First-principles data

According to RPBE ΔSCF on r2SCAN+rVV10 geometries, a surface Ru atom (bonded to 6 Al and 4 Ru, and to O and C of the adsorbate; 0.1 Å above the adsorbate-free surface's top heavy atom; one of 2 alike) beside reacted tricarbonyl(2,3-dimethylbutadiene)ruthenium (split into C8H10O2Ru (on Al and Ru) and CO (on Ru)) on clean RuAl(110) (adsorbate coverage of 1.00 per nm²) (remark: its lab check passed, but had no case like this; other products may be lower) has a Ru 3d5/2 relative binding energy (substrate line set to zero) of 0.19 eV.

At the PBEsol ΔSCF on r2SCAN+rVV10 geometries level, a Ru atom (in C8H10O2Ru; bonded to 6 C, and to 2 Ru of the surface) of the adsorbed product of the step Ru(dmbd)(CO)3 → Ru(dmbd)(CO)2* + CO* (dmbd = 2,3-dimethylbutadiene) on Ru(0001)-p(2×2)-O (θ = 1/4, hcp sites) (adsorbate coverage of 0.99 per nm²) (remark: not checked against measurements; the product may have lower forms; less sure for a transition metal in a compound) shows a core-level Ru 3d5/2 binding-energy shift (relative to Ru bonded to 7 C in gaseous Ru(dmbd)(CO)3, after adding the adsorbate-free surface's work function) of -1.92 eV.